DFT results

Crystal & Space group & Case & Theory & Density of states within about 0.2 eV of the Fermi energy [states/eV per atom] \\
\hline
Ta3V3Rh2 & R32 & (10-10) surface, 8.0 Å film & r2SCAN+SOC & 1.121 \\
ZnRuBaP & - & (100)-cut slab, thickness: approx. 8 Å, indexing: ordered cell & hybrid DFT (HSE06) & 0.355 \\